Formula; Space group; Case; Method; Calculated band gap [eV]
yttrium chromium germanide YCr₂Ge₂; I4/mmm, No. 139; on the lattice of YCr2Si2; PBEsol+DMFT; 0.00